Relaxed structures from a DFT study of these cases:
- N on O's site with added F near the interface of amorphous HfO2 on amorphous In2O3
- N on O's site near the interface of amorphous HfO2 on amorphous In2O3

They can include metastable forms and reference structures, such as a clean host or a free molecule. Learned potentials proposed many of the starting structures, and made any amorphous part.

A periodic cell (Hf40In52NO157, charge +3, net moment 2 μB), relaxed in r2SCAN:
250
Lattice="11 0 0 0 11 0 0 0 26.2338" pbc="T T T"
O 10.851 9.454 -0.001
Hf 5.263 5.441 0.145
O 10.952 4.463 0.194
Hf 7.713 8.184 0.272
O 5.787 9.469 0.269
O 9.485 7.188 0.356
O 1.061 0.793 0.525
In 9.746 0.184 0.602
O 7.652 0.877 0.709
O 3.683 6.495 0.667
In 1.594 5.653 0.798
O 2.69 3.643 0.977
O 2.664 9.584 1.175
In 0.671 2.82 1.304
In 5.709 0.36 1.4
In 4.319 8.346 1.419
O 3.751 1.23 1.582
O 8.648 9.497 1.653
O 9.856 1.901 1.855
In 7.917 2.854 1.938
In 10.602 8.443 1.94
O 5.535 4.76 1.985
O 6.618 7.585 1.979
In 2.099 0.146 2.45
O 1.112 7.09 2.381
O 6.048 2.124 2.577
In 4.163 3.138 2.591
O 0.743 4.525 2.663
O 8.264 4.7 3.076
O 0.2 10.174 3.146
O 1.262 1.884 3.29
In 6.552 6 3.349
O 5.665 10.24 3.291
O 4.166 7.67 3.438
In 7.489 9.072 3.391
In 10.186 5.555 3.58
O 9.495 7.625 3.656
In 10.218 1.384 3.924
In 2.416 6.572 3.914
O 8.205 1.951 3.962
O 3.358 4.591 4.066
In 6.347 0.979 4.534
In 1.454 3.622 4.478
O 2.691 10.603 4.543
O 4.271 2.074 4.551
O 10.313 3.403 4.898
O 6.858 7.568 4.851
In 4.313 9.192 4.892
O 7.974 10.421 4.915
O 0.86 5.684 5.127
In 0.841 9.674 5.098
In 8.148 3.699 5.165
O 6.282 4.999 5.209
O 2.307 8.095 5.468
O 9.057 5.609 5.635
In 4.672 3.776 5.695
In 8.912 7.654 5.707
O 10.696 0.487 5.758
In 3.223 1.027 6.085
O 6.632 2.497 6.068
O 5.111 10.829 6.154
O 1.861 2.766 6.366
O 10.526 8.866 6.539
In 10.708 4.9 6.742
In 5.998 6.543 6.66
In 8.947 10.545 6.727
O 4.684 8.188 6.887
O 4.096 5.388 7.002
In 2.779 7.035 7.204
O 7.834 8.621 7.251
In 0.36 1.698 7.469
O 4.199 2.51 7.482
O 1.948 0.096 7.608
O 9.954 3.197 7.679
In 5.875 9.721 7.867
In 6.103 1.852 7.99
O 1.455 5.407 7.964
O 7.477 0.29 8.15
In 2.921 3.942 8.397
O 9.54 5.936 8.379
O 10.122 0.15 8.454
In 0.497 9.574 8.488
O 6.616 6.288 8.618
O 1.833 7.97 8.799
O 7.109 3.265 9.034
In 8.215 7.588 9.084
O 4.831 0.253 9.164
O 1.58 2.446 9.282
In 9.077 3.985 9.413
In 0.322 6.428 9.469
In 2.777 0.729 9.561
O 10.138 8.346 9.625
O 6.635 9.116 9.69
In 8.637 0.379 9.986
O 4.111 4.456 10.014
In 6.129 4.796 10.016
O 1.421 10.308 10.347
O 9.613 2.137 10.611
O 10.709 4.767 10.555
In 2.244 8.537 10.925
O 3.87 7.391 11.029
In 0.552 2.945 11.106
In 5.34 0.273 11.246
In 5.879 7.989 11.236
O 7.922 4.425 11.259
O 8.033 7.436 11.272
O 3.596 1.285 11.438
O 0.834 7.101 11.449
O 7.222 1.024 11.575
O 9.239 10.251 11.721
O 5.859 5.973 11.832
In 9.944 8.218 11.779
In 3.807 5.397 11.95
O 2.03 4.3 11.995
In 8.396 2.712 12.367
O 5.878 9.675 12.506
O 1.003 1.615 12.733
In 0.364 5.446 12.829
In 7.85 5.888 12.757
In 10.737 0.001 13.029
O 10.273 3.654 13.02
N 2.968 9.558 12.956
In 2.998 2.443 13.132
O 4.611 3.706 13.106
O 9.685 6.746 13.349
In 7.668 10.498 13.251
O 0.155 9.033 13.356
O 3.432 8.516 13.461
O 9.174 1.308 13.821
O 7.172 3.205 14.07
O 4.037 6.003 14.325
O 1.622 3.744 14.475
O 3.647 1.016 14.597
Hf 0.091 2.55 14.635
O 6.928 5.782 14.594
O 8.707 9.167 14.635
O 0.879 6.34 14.703
Hf 5.472 4.229 14.819
Hf 10.552 7.968 15.05
In 2.224 10.508 15.008
O 6.895 0.312 15.071
O 0.429 0.471 15.084
Hf 4.448 7.874 15.212
Hf 7.944 2.123 15.622
Hf 2.429 5.343 15.584
O 9.615 3.469 15.66
O 6.275 8.227 15.679
O 1.379 8.702 15.668
O 3.662 3.754 15.977
O 3.927 9.697 15.961
Hf 4.957 0.622 16.165
O 5.936 2.535 16.259
O 9.327 6.38 16.268
Hf 7.304 6.677 16.446
Hf 8.093 9.959 16.433
O 9.126 0.716 16.544
O 3.356 7.049 16.635
O 0.839 2.321 16.666
O 5.752 5.319 16.711
O 10.084 9.254 16.847
Hf 9.425 4.596 17.327
Hf 0.043 0.649 17.424
O 1.709 4.931 17.4
O 6.231 10.557 17.375
O 8.021 3.125 17.51
Hf 2.118 8.384 17.548
O 3.649 1.064 17.59
Hf 2.565 2.992 17.671
O 7.817 8.265 17.71
O 1.558 10.328 17.794
Hf 6.249 3.935 18.033
O 0.566 7.351 18.205
O 7.707 5.523 18.261
O 4.414 3.325 18.555
O 10.604 4.328 18.839
Hf 9.826 8.519 18.798
O 8.454 10.273 18.772
O 10.054 1.441 19.026
O 1.487 1.529 18.978
Hf 6.532 9.574 19.091
O 3.122 8.93 19.263
Hf 2.918 0.042 19.396
O 5.818 7.743 19.43
Hf 1.194 5.686 19.458
O 2.13 3.758 19.64
O 3.12 6.181 19.622
O 4.963 10.647 19.848
O 9.022 7.12 19.938
O 6.115 4.405 20.095
Hf 0.231 2.786 20.15
O 10.494 9.757 20.21
Hf 7.115 6.322 20.293
Hf 8.896 0.485 20.409
Hf 4.084 3.537 20.522
O 7.177 1.687 20.563
Hf 4.013 7.545 20.613
O 3.65 1.572 20.789
O 0.519 7.264 20.751
O 7.163 10.113 21.021
O 0.296 4.779 21.21
O 1.917 10.603 21.207
O 9.556 2.35 21.321
O 8.428 5.024 21.306
Hf 5.611 0.654 21.53
O 5.466 6.563 21.634
Hf 7.443 3.372 21.813
Hf 0.826 8.969 21.773
Hf 9.868 6.427 21.887
O 1.074 2.315 21.981
O 3.189 4.605 21.951
O 7.783 7.478 22.021
O 5.365 2.739 22.136
O 2.765 7.89 22.15
O 9.298 10.98 22.331
O 9.989 8.414 22.673
O 4.235 10.77 22.693
Hf 2.456 0.928 22.808
Hf 8.011 9.444 22.88
Hf 1.298 4.313 23.038
O 6.47 4.664 23.224
Hf 10.209 1.616 23.258
O 0.47 6.272 23.346
O 6.746 0.204 23.457
O 8.199 2.665 23.483
Hf 6.6 6.66 23.522
Hf 4.424 4.28 23.568
O 6.155 8.693 23.682
O 0.789 0.417 23.79
O 2.948 2.709 23.79
O 10.71 3.487 23.927
O 8.968 6.215 23.941
O 1.139 8.86 23.876
Hf 2.613 7.191 24.139
O 4.654 6.257 24.226
O 2.525 5.128 24.435
Hf 5.006 10.197 24.524
O 3.114 0.312 24.83
Hf 10.431 7.763 24.751
O 8.558 8.95 24.809
O 9.298 0.981 24.972
O 3.518 8.804 24.996
Hf 7.369 1.674 25.059
In 9.337 4.554 25.178
O 5.435 1.029 25.527
O 4.917 3.721 25.467
Hf 1.747 10.008 25.567
O 6.793 6.545 25.665
O 1.232 7.246 25.702
In 3.46 2.132 25.855
O 7.814 3.479 26.107

A periodic cell (Hf40In52NO157, charge +1), relaxed in r2SCAN:
250
Lattice="11 0 0 0 11 0 0 0 26.2338" pbc="T T T"
O 10.857 9.441 0.013
Hf 5.28 5.447 0.147
O 10.95 4.451 0.201
Hf 7.714 8.178 0.272
O 5.786 9.463 0.274
O 9.484 7.178 0.352
O 1.046 0.78 0.537
In 9.749 0.168 0.611
O 7.654 0.856 0.711
O 3.697 6.496 0.654
In 1.602 5.649 0.796
O 2.683 3.633 0.98
O 2.686 9.588 1.17
In 0.664 2.813 1.321
In 5.702 0.349 1.412
In 4.326 8.332 1.45
O 3.74 1.223 1.592
O 8.639 9.47 1.675
O 9.844 1.885 1.875
In 7.904 2.832 1.959
O 5.522 4.74 1.982
O 6.597 7.552 1.965
In 10.6 8.406 1.962
O 1.178 7.114 2.353
In 2.085 0.125 2.463
O 6.036 2.102 2.589
In 4.155 3.122 2.611
O 0.754 4.534 2.665
O 8.244 4.665 3.067
O 0.192 10.146 3.158
O 1.252 1.871 3.289
O 5.642 10.217 3.296
In 6.553 5.959 3.354
In 7.463 9.044 3.407
O 4.155 7.648 3.456
In 10.151 5.472 3.611
O 9.504 7.561 3.656
In 10.197 1.364 3.942
In 2.397 6.552 3.939
O 8.173 1.932 4.001
O 3.352 4.565 4.08
In 1.447 3.603 4.488
O 2.664 10.588 4.55
In 6.321 0.949 4.582
O 4.263 2.048 4.575
O 10.296 3.389 4.843
O 6.862 7.517 4.829
In 4.272 9.164 4.916
O 7.936 10.397 4.932
O 0.841 5.657 5.132
In 0.818 9.662 5.136
O 6.283 4.945 5.212
In 8.136 3.641 5.255
O 2.29 8.073 5.487
O 9.045 5.557 5.641
In 4.671 3.74 5.737
In 8.918 7.604 5.716
O 10.651 0.465 5.768
In 3.183 1.005 6.109
O 6.604 2.443 6.154
O 5.056 10.792 6.18
O 1.817 2.736 6.368
O 10.491 8.844 6.54
In 6.004 6.512 6.664
In 10.717 4.904 6.776
In 8.897 10.474 6.766
O 4.673 8.141 6.877
O 4.087 5.368 7
O 7.8 8.541 7.23
In 2.78 7.04 7.263
In 0.309 1.669 7.494
O 4.157 2.465 7.509
O 1.908 0.081 7.616
O 9.885 3.184 7.622
In 5.763 9.693 7.936
O 1.462 5.388 7.976
In 6.025 1.78 8.102
O 7.4 0.203 8.184
In 2.895 3.915 8.421
O 9.583 5.934 8.359
O 10.053 0.14 8.464
O 6.721 6.073 8.542
In 0.471 9.58 8.576
O 1.795 7.981 8.803
O 7.112 3.139 9.13
In 8.173 7.522 9.087
O 4.79 0.17 9.297
O 1.528 2.428 9.267
In 9.059 3.995 9.397
In 0.353 6.467 9.489
In 2.746 0.705 9.609
O 10.086 8.329 9.62
O 6.535 8.869 9.617
In 8.526 0.424 10.014
O 4.109 4.414 10.003
In 6.122 4.728 10.042
O 1.35 10.333 10.386
O 10.7 4.771 10.516
O 9.575 2.146 10.611
O 3.778 7.312 10.885
In 0.528 2.968 11.097
O 7.928 4.438 11.261
O 8.022 7.408 11.265
In 5.76 7.955 11.274
In 2.236 8.624 11.258
O 3.563 1.499 11.389
O 0.803 7.111 11.475
In 5.065 0.142 11.616
O 7.089 1.019 11.63
O 9.253 10.29 11.687
O 5.843 5.947 11.824
In 9.902 8.233 11.763
In 3.777 5.424 11.907
O 2.002 4.336 11.988
In 8.343 2.706 12.358
O 6.119 9.574 12.505
O 0.997 1.665 12.71
N 3.319 9.777 12.704
In 7.839 5.909 12.755
In 0.342 5.466 12.852
In 10.764 0.032 12.973
O 10.248 3.672 13.012
In 2.981 2.535 13.141
O 4.627 3.75 13.084
O 0.199 9.059 13.287
In 7.736 10.562 13.251
O 9.674 6.781 13.371
O 3.833 8.562 13.373
O 9.186 1.319 13.809
O 7.177 3.229 14.088
O 4.068 5.973 14.339
O 1.602 3.792 14.47
In 2.346 10.415 14.529
O 3.732 1.114 14.565
Hf 0.099 2.554 14.617
O 6.908 5.822 14.592
O 8.782 9.227 14.624
O 0.891 6.393 14.708
Hf 5.454 4.25 14.812
O 0.569 0.497 15.025
Hf 10.567 8.03 15.029
O 6.898 0.328 15.083
Hf 4.514 7.92 15.086
Hf 7.932 2.13 15.632
Hf 2.451 5.405 15.577
O 1.351 8.835 15.608
O 9.614 3.471 15.657
O 6.35 8.301 15.671
O 3.88 9.721 15.936
O 3.656 3.775 15.974
Hf 4.913 0.604 16.143
O 5.938 2.549 16.281
O 9.317 6.389 16.273
Hf 7.298 6.704 16.445
Hf 8.089 9.954 16.422
O 9.152 0.714 16.514
O 3.333 7.106 16.533
O 0.838 2.366 16.654
O 5.757 5.337 16.72
O 10.082 9.256 16.853
Hf 9.428 4.606 17.311
Hf 0.076 0.662 17.357
O 1.744 4.965 17.408
Hf 2.158 8.486 17.428
O 6.235 10.566 17.382
O 8.035 3.127 17.523
O 3.645 1.066 17.601
Hf 2.574 3.016 17.65
O 7.84 8.272 17.733
O 1.475 10.33 17.935
Hf 6.253 3.936 18.016
O 0.636 7.404 18.166
O 7.709 5.527 18.268
O 4.419 3.334 18.555
O 10.624 4.355 18.821
Hf 9.877 8.536 18.797
O 8.469 10.291 18.77
O 10.093 1.433 19.008
O 1.519 1.577 18.968
Hf 6.552 9.59 19.082
O 3.183 8.939 19.201
Hf 2.923 0.059 19.382
Hf 1.228 5.724 19.41
O 5.842 7.753 19.424
O 2.14 3.789 19.638
O 3.165 6.161 19.655
O 9.051 7.122 19.925
O 4.976 10.658 19.865
Hf 0.249 2.808 20.121
O 6.126 4.409 20.098
Hf 7.133 6.329 20.268
O 10.466 9.774 20.26
Hf 8.933 0.487 20.398
Hf 4.087 3.561 20.512
O 7.194 1.693 20.571
Hf 4.027 7.579 20.582
O 0.527 7.305 20.716
O 3.659 1.592 20.798
O 7.178 10.125 21.028
O 0.308 4.813 21.193
O 1.928 10.611 21.206
O 9.576 2.362 21.308
O 8.439 5.036 21.308
Hf 5.623 0.668 21.525
O 5.48 6.582 21.623
Hf 7.451 3.381 21.805
Hf 0.831 8.987 21.773
Hf 9.886 6.441 21.862
O 1.086 2.337 21.973
O 3.196 4.61 21.962
O 7.798 7.491 22.012
O 5.377 2.753 22.139
O 2.778 7.91 22.136
O 9.297 0.005 22.348
O 9.997 8.424 22.68
O 4.247 10.792 22.704
Hf 2.467 0.944 22.8
Hf 8.023 9.455 22.875
Hf 1.304 4.332 23.015
O 6.481 4.672 23.228
Hf 10.219 1.636 23.251
O 0.502 6.3 23.318
O 6.758 0.209 23.477
O 8.204 2.668 23.481
Hf 6.597 6.672 23.495
Hf 4.433 4.282 23.567
O 6.162 8.703 23.681
O 0.796 0.434 23.777
O 2.967 2.71 23.795
O 10.713 3.514 23.913
O 8.998 6.22 23.935
O 1.144 8.872 23.88
Hf 2.616 7.193 24.12
O 4.655 6.265 24.211
O 2.525 5.131 24.432
Hf 5.01 10.202 24.53
Hf 10.436 7.765 24.747
O 3.112 0.317 24.84
O 8.563 8.958 24.816
O 9.321 1.005 24.987
O 3.519 8.808 24.982
Hf 7.382 1.669 25.061
In 9.335 4.557 25.181
O 5.439 1.035 25.54
O 4.919 3.732 25.472
O 6.804 6.545 25.644
Hf 1.754 10.004 25.574
O 1.235 7.237 25.69
In 3.468 2.136 25.862
O 7.817 3.472 26.117

A periodic cell (Hf40In52NO157, charge +2, net moment 1 μB), relaxed in r2SCAN:
250
Lattice="11 0 0 0 11 0 0 0 26.2338" pbc="T T T"
O 10.868 9.446 0
Hf 5.262 5.448 0.137
O 10.966 4.459 0.177
Hf 7.728 8.174 0.263
O 5.789 9.479 0.265
O 9.494 7.181 0.354
O 1.056 0.801 0.526
In 9.76 0.184 0.611
O 7.657 0.873 0.712
O 3.69 6.515 0.651
In 1.6 5.657 0.824
O 2.688 3.656 0.982
O 2.678 9.608 1.165
In 0.666 2.828 1.309
In 5.702 0.382 1.393
In 4.322 8.357 1.432
O 3.744 1.25 1.581
O 8.666 9.496 1.637
O 9.848 1.91 1.861
In 7.912 2.875 1.941
In 10.63 8.448 1.946
O 5.528 4.793 1.991
O 6.606 7.615 1.963
O 1.176 7.129 2.368
In 2.094 0.164 2.452
O 6.04 2.148 2.562
In 4.157 3.169 2.591
O 0.731 4.546 2.654
O 8.24 4.734 3.079
O 0.219 10.178 3.157
O 1.248 1.912 3.294
O 5.666 10.29 3.287
In 6.538 6.053 3.351
In 7.482 9.13 3.361
O 4.179 7.723 3.463
In 10.174 5.547 3.596
O 9.522 7.613 3.622
In 10.198 1.425 3.94
O 8.193 2.01 3.969
In 2.417 6.635 3.954
O 3.344 4.659 4.066
In 6.34 1.031 4.543
O 4.247 2.168 4.541
In 1.453 3.658 4.481
O 2.702 10.663 4.54
O 6.881 7.646 4.816
O 10.293 3.463 4.884
In 4.333 9.268 4.912
O 8.035 10.475 4.852
O 0.843 5.719 5.12
In 0.868 9.741 5.131
In 8.127 3.766 5.174
O 6.289 5.117 5.237
O 2.333 8.151 5.499
In 4.673 3.89 5.686
O 9.046 5.662 5.668
In 8.948 7.717 5.654
O 10.695 0.534 5.765
O 6.59 2.593 6.023
In 3.234 1.108 6.086
O 5.114 10.919 6.136
O 1.815 2.803 6.377
O 10.553 8.896 6.545
In 6.039 6.694 6.671
In 8.932 10.587 6.709
In 10.706 4.94 6.759
O 4.726 8.334 6.921
O 4.145 5.514 7.014
O 7.849 8.644 7.204
In 2.844 7.134 7.251
O 4.191 2.659 7.439
In 0.337 1.707 7.511
O 1.963 0.128 7.582
O 9.969 3.243 7.714
O 1.461 5.457 7.949
O 7.475 0.45 8.005
In 6.113 2.012 7.987
In 5.843 9.861 7.999
In 2.871 3.973 8.398
O 9.561 5.959 8.419
O 10.083 0.131 8.463
In 0.512 9.601 8.517
O 6.501 6.633 8.718
O 7.05 3.634 8.795
O 1.879 7.995 8.845
In 8.329 7.658 9.026
O 4.922 0.529 9.095
O 1.572 2.452 9.295
In 9.025 4.029 9.434
In 0.402 6.423 9.519
In 2.8 0.715 9.551
O 10.229 8.311 9.671
O 7.095 9.466 9.713
In 8.502 0.258 9.973
O 4.006 4.683 10.001
In 6.039 5 9.952
O 4.348 9.142 10.274
O 1.359 10.384 10.319
O 9.477 2.141 10.561
O 10.671 4.78 10.606
In 2.408 8.679 10.915
In 0.459 2.881 11.094
In 6.018 8.178 11.081
In 5.251 0.068 11.234
O 8.041 7.394 11.219
O 7.724 4.43 11.289
O 3.577 1.209 11.442
O 1.069 7.073 11.446
O 7.135 0.991 11.576
O 5.587 6.235 11.711
O 9.248 10.209 11.737
In 9.999 8.186 11.778
O 2.006 4.191 11.992
In 3.794 5.21 12.097
In 8.31 2.68 12.356
O 5.968 9.608 12.614
O 0.966 1.563 12.706
In 7.767 5.936 12.736
In 0.354 5.394 12.799
N 2.914 9.249 12.926
O 10.243 3.587 13.002
In 10.717 10.951 13.031
In 2.982 2.322 13.126
O 4.656 3.55 13.092
O 9.676 6.696 13.287
O 3.633 8.177 13.292
In 7.689 10.504 13.264
O 0.153 8.981 13.374
O 9.145 1.261 13.819
O 7.184 3.175 14.124
O 4.02 5.806 14.305
O 1.621 3.663 14.461
O 6.802 5.796 14.533
O 3.659 0.945 14.586
Hf 0.089 2.477 14.623
O 8.726 9.11 14.643
O 0.85 6.261 14.695
In 2.26 10.298 14.691
Hf 5.447 4.119 14.848
O 6.893 0.255 15.108
O 0.514 0.406 15.056
Hf 4.511 7.762 15.107
Hf 10.538 7.918 15.058
Hf 7.939 2.043 15.646
Hf 2.4 5.269 15.579
O 9.619 3.394 15.668
O 6.315 8.202 15.7
O 1.327 8.658 15.686
O 3.912 9.569 15.868
O 3.648 3.666 15.986
Hf 4.918 0.502 16.138
O 9.298 6.295 16.227
O 5.93 2.447 16.286
Hf 7.298 6.624 16.445
Hf 8.078 9.872 16.435
O 9.148 0.629 16.529
O 3.354 6.973 16.532
O 0.839 2.267 16.66
O 5.775 5.229 16.699
O 10.067 9.171 16.858
Hf 9.423 4.524 17.321
Hf 0.075 0.569 17.382
O 1.713 4.862 17.405
O 6.205 10.458 17.382
O 8.034 3.044 17.532
Hf 2.161 8.334 17.49
O 3.646 0.965 17.591
Hf 2.572 2.912 17.665
O 7.83 8.178 17.732
O 1.51 10.222 17.895
Hf 6.258 3.851 18.038
O 0.606 7.297 18.184
O 7.708 5.453 18.26
O 4.421 3.247 18.559
O 10.607 4.273 18.834
Hf 9.864 8.465 18.809
O 8.452 10.209 18.772
O 10.085 1.361 19.009
O 1.511 1.475 18.97
Hf 6.535 9.513 19.096
O 3.178 8.859 19.233
Hf 1.205 5.636 19.438
O 5.825 7.679 19.432
Hf 2.924 10.971 19.392
O 2.134 3.703 19.639
O 3.138 6.109 19.617
O 9.042 7.053 19.929
O 4.972 10.595 19.865
Hf 0.243 2.727 20.129
O 6.12 4.352 20.094
O 10.474 9.714 20.243
Hf 7.128 6.268 20.279
Hf 8.915 0.43 20.397
Hf 4.083 3.487 20.518
O 7.185 1.645 20.56
Hf 4.018 7.485 20.603
O 0.523 7.235 20.727
O 3.653 1.524 20.799
O 7.172 10.076 21.027
O 0.305 4.746 21.2
O 1.925 10.551 21.212
O 9.568 2.304 21.302
O 8.433 4.981 21.316
Hf 5.621 0.613 21.528
O 5.479 6.51 21.634
Hf 7.445 3.328 21.809
Hf 0.831 8.927 21.772
O 3.198 4.569 21.945
Hf 9.877 6.389 21.878
O 1.08 2.275 21.974
O 7.791 7.446 22.006
O 5.372 2.702 22.139
O 2.772 7.843 22.145
O 9.303 10.952 22.337
O 9.995 8.376 22.673
O 4.243 10.738 22.699
Hf 2.472 0.899 22.802
Hf 8.021 9.412 22.875
Hf 1.308 4.287 23.024
Hf 10.222 1.585 23.248
O 6.481 4.626 23.236
O 0.478 6.245 23.334
O 6.757 0.174 23.463
O 8.216 2.632 23.475
Hf 6.614 6.628 23.51
Hf 4.432 4.258 23.564
O 6.171 8.663 23.689
O 0.804 0.391 23.794
O 2.952 2.687 23.785
O 10.719 3.46 23.914
O 8.973 6.191 23.936
O 1.146 8.834 23.873
Hf 2.623 7.169 24.141
O 4.667 6.237 24.223
O 2.538 5.108 24.417
Hf 5.021 10.18 24.531
Hf 10.439 7.741 24.749
O 3.128 0.304 24.833
O 8.578 8.938 24.806
O 9.315 0.965 24.976
O 3.521 8.793 24.986
Hf 7.383 1.654 25.06
In 9.35 4.528 25.164
O 5.442 1.032 25.518
O 4.909 3.719 25.476
Hf 1.756 10.001 25.556
O 6.805 6.534 25.662
O 1.236 7.219 25.696
In 3.454 2.132 25.856
O 7.822 3.466 26.099

A periodic cell (Hf40In52NO157, charge +1), relaxed in r2SCAN:
250
Lattice="11 0 0 0 11 0 0 0 26.2338" pbc="T T T"
O 10.877 9.441 0.003
Hf 5.27 5.466 0.135
O 10.972 4.455 0.178
O 9.496 7.181 0.345
Hf 7.733 8.179 0.261
O 5.794 9.483 0.253
O 1.052 0.793 0.528
In 9.765 0.179 0.606
O 3.699 6.532 0.641
O 7.661 0.865 0.7
In 1.606 5.659 0.832
O 2.686 3.658 0.976
O 2.693 9.612 1.164
In 0.665 2.823 1.317
In 5.697 0.386 1.385
In 4.339 8.362 1.462
O 3.734 1.252 1.574
O 8.668 9.486 1.645
O 9.845 1.899 1.863
In 7.91 2.863 1.939
O 6.589 7.605 1.944
O 5.524 4.795 1.983
In 10.638 8.439 1.959
O 1.202 7.134 2.365
In 2.092 0.155 2.466
O 6.032 2.148 2.553
In 4.15 3.17 2.592
O 0.737 4.538 2.656
O 8.24 4.715 3.064
O 0.218 10.164 3.176
O 1.233 1.901 3.295
In 6.553 6.039 3.344
O 5.656 10.28 3.253
In 7.467 9.13 3.364
O 4.166 7.733 3.486
In 10.169 5.504 3.607
O 9.527 7.572 3.604
In 10.181 1.401 3.95
O 8.175 1.995 3.962
In 2.406 6.637 3.986
O 3.33 4.664 4.056
In 6.318 1.019 4.548
O 4.219 2.184 4.541
In 1.455 3.637 4.492
O 2.685 10.671 4.547
O 6.89 7.63 4.788
O 10.282 3.442 4.874
In 4.311 9.273 4.935
O 8.019 10.464 4.862
O 0.834 5.694 5.128
In 8.113 3.74 5.185
O 6.308 5.107 5.231
In 0.866 9.76 5.178
O 2.329 8.151 5.529
In 8.979 7.686 5.636
In 4.669 3.915 5.678
O 9.05 5.63 5.665
O 10.636 0.511 5.781
O 6.58 2.569 6.032
In 3.235 1.108 6.118
O 5.097 10.92 6.09
O 1.765 2.776 6.397
O 10.555 8.867 6.559
In 6.053 6.723 6.661
In 8.879 10.532 6.748
In 10.7 4.897 6.772
O 4.159 5.567 6.958
O 4.723 8.354 6.957
O 7.857 8.554 7.177
In 2.852 7.142 7.293
O 4.168 2.72 7.403
In 0.298 1.645 7.538
O 1.913 0.09 7.565
O 9.947 3.201 7.727
O 1.455 5.442 7.949
O 7.409 0.392 8.04
In 6.055 1.972 7.987
In 5.731 9.85 8.124
In 2.81 3.924 8.412
O 9.569 5.907 8.419
O 10.025 0.073 8.498
In 0.506 9.579 8.557
O 6.504 6.585 8.706
O 7.018 3.581 8.804
O 4.794 0.53 8.934
O 1.896 7.976 8.904
In 8.345 7.596 9.004
O 1.534 2.395 9.317
In 8.987 3.986 9.442
In 0.413 6.388 9.538
In 2.826 0.676 9.59
O 10.24 8.255 9.683
O 7.138 9.365 9.696
In 6.004 4.963 9.934
In 8.37 0.186 10.022
O 3.957 4.712 9.963
O 4.38 9.154 10.343
O 1.363 10.368 10.34
O 9.361 2.068 10.589
O 10.646 4.735 10.594
In 2.397 8.666 11.032
In 0.397 2.838 11.102
In 6.064 8.145 11.074
O 8.067 7.308 11.199
O 7.682 4.363 11.303
O 3.606 1.319 11.431
O 1.078 7.029 11.475
O 5.579 6.206 11.667
O 6.946 0.787 11.764
In 9.984 8.144 11.783
O 9.233 10.171 11.755
O 1.986 4.176 11.971
In 4.842 10.778 11.956
In 3.764 5.233 12.058
In 8.202 2.585 12.361
O 0.95 1.555 12.71
In 7.76 5.879 12.738
In 0.341 5.359 12.83
N 3.13 9.594 12.817
O 6.046 9.23 12.898
O 10.211 3.562 12.985
In 10.715 10.931 13.033
In 2.957 2.401 13.116
O 4.669 3.589 13.068
O 9.661 6.664 13.303
O 3.524 8.231 13.265
In 7.696 10.417 13.304
O 0.152 8.954 13.357
O 9.147 1.262 13.836
O 7.21 3.261 14.144
O 4.011 5.83 14.227
O 3.746 1.003 14.52
O 1.595 3.705 14.452
O 6.701 5.929 14.505
Hf 0.076 2.48 14.611
In 2.287 10.307 14.605
O 0.833 6.273 14.718
O 8.775 9.12 14.684
Hf 5.435 4.153 14.826
Hf 4.628 7.817 14.887
O 6.902 0.266 15.115
O 0.536 0.415 15.056
Hf 10.553 7.934 15.067
Hf 7.943 2.056 15.647
Hf 2.432 5.34 15.552
O 9.623 3.415 15.667
O 1.328 8.718 15.663
O 6.364 8.295 15.761
O 3.965 9.604 15.782
O 3.652 3.703 15.949
Hf 4.929 0.497 16.116
O 9.274 6.317 16.222
O 5.941 2.472 16.277
O 3.423 7.053 16.38
O 9.159 0.653 16.532
Hf 7.279 6.674 16.454
Hf 8.09 9.883 16.467
O 0.852 2.285 16.648
O 5.793 5.239 16.689
O 10.094 9.212 16.893
Hf 9.415 4.55 17.31
Hf 0.099 0.569 17.359
O 1.781 4.914 17.397
Hf 2.238 8.361 17.414
O 6.23 10.51 17.413
O 8.048 3.055 17.537
O 3.654 0.984 17.565
Hf 2.583 2.939 17.632
O 7.868 8.192 17.77
O 1.545 10.233 17.883
Hf 6.266 3.859 18.021
O 0.672 7.331 18.143
O 7.707 5.468 18.267
O 4.427 3.263 18.541
O 10.638 4.301 18.795
Hf 9.922 8.478 18.824
O 8.473 10.229 18.782
O 10.11 1.374 18.999
O 1.532 1.494 18.956
Hf 6.556 9.531 19.103
O 3.219 8.869 19.193
Hf 1.235 5.667 19.402
O 5.843 7.693 19.426
Hf 2.941 10.986 19.368
O 2.146 3.724 19.617
O 3.171 6.117 19.619
O 9.068 7.058 19.925
O 4.981 10.604 19.875
Hf 0.261 2.75 20.104
O 6.127 4.361 20.089
Hf 7.144 6.28 20.263
O 10.495 9.747 20.254
Hf 8.936 0.453 20.39
Hf 4.093 3.505 20.501
O 7.199 1.66 20.559
Hf 4.035 7.511 20.588
O 0.529 7.279 20.685
O 3.669 1.543 20.788
O 7.183 10.094 21.031
O 0.32 4.777 21.173
O 1.951 10.56 21.198
O 9.586 2.328 21.289
O 8.444 4.997 21.312
Hf 5.632 0.63 21.525
O 5.491 6.527 21.623
Hf 7.452 3.345 21.802
Hf 0.85 8.946 21.772
O 3.209 4.578 21.934
Hf 9.893 6.407 21.86
O 1.096 2.298 21.955
O 7.804 7.463 21.998
O 5.382 2.718 22.135
O 2.781 7.861 22.132
O 9.308 10.975 22.336
O 10.008 8.393 22.667
O 4.255 10.761 22.7
Hf 2.482 0.916 22.789
Hf 8.034 9.428 22.87
Hf 1.319 4.307 22.999
Hf 10.232 1.608 23.238
O 6.491 4.641 23.231
O 0.507 6.272 23.302
O 6.769 0.186 23.468
O 8.224 2.641 23.466
Hf 6.617 6.645 23.495
Hf 4.441 4.27 23.555
O 6.177 8.678 23.677
O 0.811 0.407 23.769
O 2.966 2.697 23.777
O 10.728 3.487 23.895
O 9 6.202 23.927
O 1.154 8.848 23.876
Hf 2.627 7.177 24.132
O 4.671 6.253 24.208
O 2.545 5.116 24.4
Hf 5.026 10.188 24.531
Hf 10.447 7.751 24.745
O 3.128 0.316 24.831
O 8.584 8.95 24.804
O 9.334 0.985 24.973
O 3.525 8.806 24.973
Hf 7.394 1.658 25.052
In 9.358 4.54 25.164
O 5.446 1.047 25.513
O 4.911 3.74 25.471
O 6.816 6.541 25.643
Hf 1.768 10.008 25.564
O 1.238 7.209 25.686
In 3.462 2.144 25.851
O 7.832 3.468 26.094
